Simulation summary

According to transition-state theory on r2SCAN+rVV10 (no better than guessing on published processes), the initial uptake of (1-ethyl-1,4-cyclohexadiene)(ethylbenzene)ruthenium after the inhibitor butanal (100 Pa; a full layer wherever it stays) on clean Ru(0001) vs. SiOCH modelled as methylated a-SiO2 with 2.8 Si-CH3/nm² and 1.4 OH/nm² (precursor at 10 Pa) (remark: this method missed its lab check on sticking probabilities; first steps on ideal surfaces, not a film's selectivity; one patch of a glass that a learned potential made; the limits are for a further step that takes 1 s or no time; the slab may have a lower form; this approach missed its lab check on selectivity; uptake on Ru(0001) is rough; uptake on SiOCH may be too low) has a lower limit of log10 of the uptake-rate ratio Ru(0001)/SiOCH at 150 °C of -7.6, a lower limit of log10 of the uptake-rate ratio Ru(0001)/SiOCH at 250 °C of -5.7, a lower limit of log10 of the uptake-rate ratio Ru(0001)/SiOCH at 350 °C of -4.4, a log10(uptake rate on Ru(0001) / uptake rate on SiOCH) at 150 °C, upper limit of -5.6, a log10(uptake rate on Ru(0001) / uptake rate on SiOCH) at 250 °C, upper limit of -1.6 and a log10(uptake rate on Ru(0001) / uptake rate on SiOCH) at 350 °C, upper limit of 0.3.
According to r2SCAN+rVV10//rev-vdW-DF2, the reaction B2* → 2 B* on Ru/Si-terminated CsCl-type RuSi(110) (remark: the same calculation in rev-vdW-DF2 missed its lab check) has a reaction barrier measured from the adsorbed reactant of 0.72 eV.
According to ωB97M(2) with measured sublimation enthalpies, the reaction Ru(cymene)(chd)(g) → Ru(s) + cyclo[C(C(CH2)(CH3))CHCHC(CH3)CHCH](g) + C6H6(g) + 2 H2(g) (chd: 1,3-cyclohexadiene, cymene: p-cymene) (remark: the same calculation in ωB97M-V missed its lab check) has a ΔH(298 K) of reaction of 0.96 eV.
According to HSE06, N on As's site in free-standing monolayer arsenene (buckled honeycomb) (remark: such sites, shapes and spins missed their lab check) has a net magnetic moment from spin at q = +1 of 1 μ_B, a d(N–As) to the nearest neighbour at q = +1 of 1.94 Å, a Bader charge of the N atom in charge state +1 of -1.27 e, a net magnetic moment from spin at q = 0 of 0.0 μ_B, a d(N–As) to the nearest neighbour at q = 0 of 1.95 Å and a Bader charge of the N atom in charge state 0 of -1.36 e.
At the ωB97M-V/SMD//B3LYP-D4 level, the aqueous SiF3-OSiH3 + HF2⁻ reaction (Si–O cleavage, SiO2 cluster model) (3 further explicit waters, etchant at 1 mol/L, associative path) (remark: this method missed its lab check) shows an electronic energy ΔE of the prereaction complex referenced to the free reactants of -24.6 kJ mol⁻¹, a TS1 electronic energy relative to infinitely separated reactants (Si-F bond forming, H transferring) of -38.0 kJ mol⁻¹, a relative electronic energy of the first intermediate (adduct, separated reactants = 0) of -86.9 kJ mol⁻¹, an electronic energy of the second transition state relative to the separated reactants (Si-F forms and 2 H transfers) of -70.3 kJ/mol, an electronic energy of the adduct intermediate IM2 with respect to the separated reactants of -112.7 kJ mol⁻¹ and an electronic energy ΔE of the third TS (transfer of H) measured from the isolated reactants of -114.0 kJ mol⁻¹.
At the r2SCAN-D4//ωB97X-D3(BJ) level, dissociative electron ionisation of an isolated RhBr4 molecule into RhBr3⁺, atomic bromine and 2 outgoing electrons (remark: not checked against measurements; a ground state's spin is unsure) shows a thermodynamic threshold (T = 0 K) of 10.95 eV.
According to a collision-limit estimate on ωB97M(2)//PBE0-D3(BJ), the gas-phase reaction ReI(CO)5 → Re(CO)5 + I (remark: not checked against measurements) has a maximum possible log10 k∞ at 200 °C, k∞ in s⁻¹ of -13.8, a maximum possible log10 k∞ at 300 °C, k∞ in s⁻¹ of -8.4 and a maximum possible log10 k∞ at 400 °C, k∞ in s⁻¹ of -4.6.
According to PBEsol, rock salt Al0.67Sc0.33N with Ti on 4.17% of the cation sites and C on 4.17% of the anion sites (stress-free, one quasi-random Al30Sc16Ti2C2N46 cell) (remark: the same calculation in HSE06 missed its lab check) has a theoretical Eg (counting any defect levels) of 0.8 eV.
According to r2SCAN-D4//ωB97X-D3(BJ), the gas-phase dissociation BBr3(thf) → BBr3 + THF (thf: tetrahydrofuran) (remark: not checked against measurements) has a bond dissociation energy at 0 K of 0.75 eV.
At the ωB97M-V/SMD//B3LYP-D4 level, the aqueous-phase peroxyacetic acid oxidation of the Si-H bond in a Si(GeH3)(SiH3)(OH)-H cluster representing SiGe (3 further explicit waters, etchant at 1 mol/L, multistep oxidation) (remark: this method missed its lab check) shows an electronic energy ΔE of the product complex referenced to the free reactants of -490.5 kJ mol⁻¹.
According to r2SCAN+rVV10, hydroxyl-terminated bixbyite In2O3(111) (3.4 bridging OH nm⁻²) with an additional 0.6 HCl nm⁻² adsorbed (1.78 nm² cell) (remark: a rebuilt layer, which a real surface needn't reach) has a mean Bader charge before modification of surface In bonded to 1 Cl of the added atoms of 1.97 e, a final-state mean Bader charge of surface indium bonded to 1 added Cl of 1.93 e, an initial mean bond distance to back-bonded O neighbours, intact bonds, for surface In that takes up 1 added Cl of 2.204 Å and a mean bond distance from surface In carrying 1 added Cl to its back-bonded O neighbors, intact bonds, after modification of 2.188 Å.
According to r2SCAN+rVV10, pseudomorphic Ni on TiN(111) with a full monolayer of O on the next N sites (1 monolayer) (remark: an idealized termination) has a WF of 4.65 eV, a minimum first-layer–substrate O distance of 1.93 Å, a Bader charge per atom in the first layer of 0.24 e, an absolute Hirshfeld spin moment per atom of the top layer of 1.13 μ_B and a top-layer d-band centroid relative to the Fermi energy of -1.45 eV.
At the RPBE//rev-vdW-DF2 level, the bond-breaking step NH3* → NH2* + hydrogen adatom on rhodium (111) with a preadsorbed NH density of 7.9 nm⁻² (1.01 nm² cell) (remark: the layer rearranges into a higher form than its reference, and a lower one may exist) shows a reaction barrier measured from the adsorbed reactant of 1.79 eV, a reverse activation energy relative to the separately adsorbed products of 0.27 eV and an energy of the activated complex relative to the reactant in the gas phase of 1.76 eV.
At the ωB97M-V/SMD//B3LYP-D4 level, the aqueous cleavage of the In-O bond of In(OH)2(H2O)-OSn(OH)3 (a cluster model of an oxide of In, Ga, Zn or Sn, such as IGZO or ITO) by OH⁻ (3 further explicit waters, etchant at 1 mol/L, hydrolysis) (remark: this method missed its lab check; the metal has fewer neighbors than in many solids, so may react far more easily than its film; the metal may hold too few waters; ωB97M-V's barriers on metals are below measured ones; forms with a further bridge, which can be much lower, were left out) shows a free energy of activation ΔG_act (25 °C, max. rise from reactants or any prior minimum) of 40.9 kJ mol⁻¹ and a log10 k (Eyring, per bond, k in s⁻¹, 25 °C, 1 M etchant) of 5.6.
According to r2SCAN on r2SCAN+rVV10 geometries, a free-standing (111) film of 8 cation layers cut from cubic P-43m ZrO2 (bare, held to its symmetry) (remark: not checked against measurements) has an E(parent bulk) − E(monoclinic P21/c bulk) of 112.2 meV per cation.
According to r2SCAN, O vacancy with added N near the amorphous Al2O3/amorphous InGa3Zn2O8 interface (1.1 Å into the amorphous InGa3Zn2O8 from interface 1) (remark: one site in one model; a metastable level in HSE06; the glass itself may hold the carrier; the same calculation in HSE06 missed its lab check) has a 0/-1 trap level above the valence band edge of amorphous InGa3Zn2O8 of 0.73 eV.
According to r2SCAN ΔSCF on r2SCAN+rVV10 geometries, a C atom (in CO; bonded to O, and to Ir of the surface; one of 2 alike) of the adsorbed product of the step W(CO)5* → W(CO)4* + CO* (earlier: W(CO)6 dissociates at its bond to CO) on pristine Ir(111) (coverage 0.98 per nm²) (remark: its lab check passed, but had no case like this; the product may have lower forms) has a C 1s binding energy (referenced to the Fermi level, calibrated to one measured line) of 286.14 eV.
At the LAK on r2SCAN geometries level, an O atom (bonded to 3 In and 1 Ga; 2.58 Å from the defect) (the lower in coupling of 2 such) at an O vacancy holding one H (charge +1; as H on metal; the missing O was bonded to 2 In and 2 Ga; nearest metals Ga at 2.1 Å, In at 2.2 Å, In at 2.2 Å, Ga at 2.4 Å and In at 3.5 Å) in amorphous In-Ga-Zn oxide (In:Ga:Zn = 3:2:1) (remark: such values missed their lab check; a learned potential made the glass) shows a ¹⁷O NMR quadrupolar coupling parameter C_Q of -2.94 MHz.
According to HSE06, cation-codoped polar orthorhombic ZrO2 containing Ga (6.25% of cation sites) and Nb (6.25% of cation sites) (stress-free, one quasi-random Zr28Ga2Nb2O64 cell, single domain, axis 1 the long one and 3 along the polarization as counted from fluorite) (remark: not checked against measurements) has an elastic constant C44 of 80 GPa, an elastic constant C55 of 61 GPa and an elastic constant C66 of 102 GPa.
According to r2SCAN+rVV10, butanal adsorbed on amorphous Si2N2O with 1.7 NH2, 3.4 OH and 3.4 NH per nm² (coverage 0.85 per nm², intact) (remark: one small patch, and a learned potential made the glass; the surface is metastable, as it has a lower form) has a net atoms-in-molecules (Bader) charge on the adsorbate of -0.42 e and a shift in the local vacuum level above the surface upon adsorption of -0.31 eV.
At the r2SCAN-D4//ωB97X-D3(BJ) level, the gas-phase ion-pair formation e⁻ + Ti(allyl)Cl3 → Ti(allyl)Cl2⁺ + Cl⁻ + e⁻ (remark: not checked against measurements) shows a thermodynamic threshold (T = 0 K) of 7.60 eV.
At the rev-vdW-DF2 on r2SCAN+rVV10 geometries level, one Au atom on a free-standing 1H-MoSe2 sheet with a MoSe3 vacancy complex cut from the top side, three Se neighbours of the missing Mo being absent (remark: not checked against measurements; leaving the opening costs more) shows a penetration barrier through the sheet from the most stable site of 0.47 eV.
At the HSE06 on r2SCAN geometries level, a Zn atom (bonded to 4 O; 3.73 Å from the defect) at an O vacancy holding one H (charge +1; as H on metal; the missing O was bonded to 2 Ga and 1 Zn; nearest metals Ga at 1.8 Å, Ga at 2.0 Å, Zn at 2.7 Å, Zn at 2.9 Å and Zn at 3.2 Å) in melt-quenched amorphous InGaZnO4 (quench rate 3 K/ps) (remark: such values missed their lab check; a learned potential made the glass) shows a ⁶⁷Zn quadrupolar coupling constant C_Q of -22.9 MHz.
At the rev-vdW-DF2 level, the dissociation of SiHN(C(CH3)(NCH(CH3)2))(CH(CH3)2)* into SiN(C(CH3)(NCH(CH3)2))(CH(CH3)2)* and H* on the Si-terminated CoSi2(111) surface (remark: this method missed its lab check) shows a reaction barrier measured from the adsorbed reactant of 0.87 eV.
At the r2SCAN level, Si on P's site in zinc-blende InP [F-43m] (charge -1) shows an onsite force constant Φii of the silicon atom along any direction of 11.6 eV/Å².
At the HISS level, a Ga vacancy with added 3 H near the interface of amorphous SiO2 on amorphous InGaZnO4 (model 2) (2.4 Å into the amorphous InGaZnO4 from interface 1) (remark: one site in one model; a metastable level in HSE06; includes a wider rearrangement of the stack; an unsure charge correction; the same calculation in HSE06 missed its lab check) shows a +4/+3 trap level above the valence band edge of amorphous InGaZnO4 of 1.57 eV and a +3/+2 trap level above the valence band edge of amorphous InGaZnO4 of 1.51 eV.
At the transition-state theory on r2SCAN+rVV10 level, the reaction Hf(NMe2)4 → C8H23HfN4* + H* (by C-H scission; Hf(NMe2)4 = tetrakis(dimethylamido)hafnium) at a full inhibitor layer of HCOOH (bound by HCOOH → CHO2* + ½ H2; 7.4 per nm²), less one molecule per cell, on bare W(110) surface (1.48 nm² cell, gas at 10 Pa) (remark: not checked against measurements; assumes that the H is carried off; with estimated vibrations) shows a base-10 logarithm of the per-site net rate in s⁻¹ at 150 °C, assuming no competing reactions of -6.8, a base-10 logarithm of the per-site net rate in s⁻¹ at 250 °C, assuming no competing reactions of -6.8 and a base-10 logarithm of the per-site net rate in s⁻¹ at 350 °C, assuming no competing reactions of -6.8.
At the HSE06 + Boltzmann transport with a constant relaxation time level, hexagonal Zn5Ca [P6/mmm] (r2SCAN structure) (remark: the same calculation in r2SCAN missed its lab check on Hall coefficients for a constant mean free path) shows an ordinary RH at 295 K (H ∥ a, low-field limit, negative if electron-like) of 0.798 ×10⁻¹⁰ m³/C, a RH (ordinary, B → 0, B ∥ c, T = 295 K, negative if electron-like) of 1.15 ×10⁻¹⁰ m³/C and a directionally averaged low-field Hall coefficient R0 at T = 295 K of 0.915 ×10⁻¹⁰ m³/C.
According to PBE0-D3(BJ)//ωB97X-D3(BJ), the gas-phase reaction Ru(tmm)(CO)2 + Si(NH2)(OSiH3)3 → RuH(NHSi(OSiH3)3)(tmm)(CO)2 (second reactant: a molecular model of an amino group on oxide; surface modeled: silicon oxynitride; tmm: trimethylenemethane) (remark: not checked against measurements; the saddle lies below the product) has an enthalpy of activation at 298 K (singlet pathway, from separated reactants) of 65.3 kJ mol⁻¹.
At the r2SCAN+rVV10 level, a Si atom (in H5Si2; bonded to 3 H and Si) of reacted Si2H6 (split into H5Si2 (on O) and H (on Si)) on dehydrated amorphous SiO2 with strained, exposed Si sites and 1.4 free OH/nm² (coverage 0.69 per nm²) (remark: one small patch, and a learned potential made the glass; the surface is metastable, as it has a lower form; other products may be lower) shows a length of the shortest silicon–hydrogen bond of 1.48 Å, a longest Si–H bond of 1.49 Å, a silicon–silicon bond length of 2.33 Å and a perpendicular height above the outermost heavy atom of the adsorbate-free substrate of 0.3 Å.
According to transition-state theory on ωB97M-V//r2SCAN+rVV10, tetrakis(dimethylamido)hafnium adsorbed on a full inhibitor layer of (dimethylamino)trimethylsilane (bound by SiMe3(NMe2) + H* → SiC3H9* + C2H7N; 2.0 per nm²) on β-Si3N4(0001) slab carrying 6.0 OH and 6.0 NH surface groups per nm² (1.50 nm² cell, gas at 10 Pa) (remark: not checked against measurements; the slab has a lower form; with estimated vibrations) has a common logarithm of the fraction of sites occupied by the intact molecule at equilibrium at 250 °C, disregarding reactions of -10.2.
According to r2SCAN+rVV10, O adsorbed on free-standing single-layer WSi2N4 (remark: such values missed their lab check) has a charge-state transition level (0/+) referenced to the VBM of -0.61 eV, a charge-state transition level (0/+) under the CBM of 2.86 eV, a vacuum-aligned ε(+1/0) of -5.83 eV, a charge-state transition level (-/0) referenced to the VBM of 0.50 eV, a charge-state transition level (-/0) under the CBM of 1.74 eV and a vacuum-aligned ε(0/-1) of -4.72 eV.